DFT results

[r2SCAN ΔSCF] amorphous Ga-Zn oxide (Ga:Zn = 1:1), metal with a share of the trapped electrons at an O vacancy holding one H (charge -1; with two electrons trapped on metals) (remark: not checked against measurements; a learned potential made the glass; some sites include a lasting rearrangement of the glass): 1-standard-deviation spread of the Ga 2p XPS chemical shift over the 29 sites at which that atom is gallium = 0.27 eV
[HSE06 ΔSCF on r2SCAN geometries] amorphous In-Ga-Zn oxide (In:Ga:Zn = 3:1:2), nearest metal to an H on metal at interstitial H (charge -1) (remark: not checked against measurements; a learned potential made the glass; some sites aren't minima in HSE06; some sites include a lasting rearrangement of the glass; most sites probably have a lower form): 1-standard-deviation spread of the Ga 2p XPS chemical shift over the 5 sites at which that atom is gallium = 0.24 eV, 1-standard-deviation spread of the Zn 2p XPS chemical shift over the 13 sites at which that atom is zinc = 0.24 eV
[LAK ΔSCF on r2SCAN geometries] amorphous ternary oxide containing indium and gallium in a mole ratio of 1 to 1, nearest metal to an H on metal at interstitial H (charge -1) (remark: not checked against measurements; a learned potential made the glass; some sites include a lasting rearrangement of the glass; most sites probably have a lower form): 1-standard-deviation spread of the Ga 2p XPS chemical shift over the 20 sites at which that atom is gallium = 0.21 eV, 1-standard-deviation spread of the In 3d XPS chemical shift over the 12 sites at which that atom is indium = 0.34 eV
[LAK ΔSCF on r2SCAN geometries] amorphous ternary oxide containing indium and gallium in a mole ratio of 2 to 1, metal atom (of those within 4 Å) whose 1s level changes most at an O vacancy (charge +2) (remark: not checked against measurements; a learned potential made the glass; some sites aren't minima in HSE06; some sites include a lasting rearrangement of the glass): 1-standard-deviation spread of the Ga 2p XPS chemical shift over the 14 sites at which that atom is gallium = 0.27 eV